Crystal  Space group  System  Theory  Remark  EA [eV]  lab value
Hf₂ZrTiS₈  P2/m, no. 10  isolated sheet, 3-layer  r²SCAN+D3(BJ)  -  5.65  -
cuprite cuprous oxide (111) surface  -  slab thickness = 7.2 Å  LDA  -  4.47  Cu2O (cuprite, Pn-3m): electron affinity = 3.1 eV (300 K, approximate)
scheelite-type KO₄I (001) surface  -  slab thickness = 6.5 Å  PBE0@PBE  -  4.00  -
rock-salt InN  Fm-3m  (001) surface, 18.6 Å film  r²SCAN  -  4.28  InN (P63mc): electron affinity = 5.8 eV (approximate value)
δ-gallium selenide  -  isolated sheet, 2-layer  PBE+D3(BJ)  -  3.99  GaSe (phase not stated): electron affinity = 3.35 eV
Sn₂GeSi₃P₆  -  isolated sheet  GGA-PBEsol  doubtful  4.26  -
germanium disulfide  P4₂/nmc, no. 137  isolated sheet, 4-layer  PBEsol+D3  -  4.55  -
barium hydride chloride  -  (100)-oriented film, thickness t ≈ 9 Å  PBE+D3(BJ)  -  1.24  -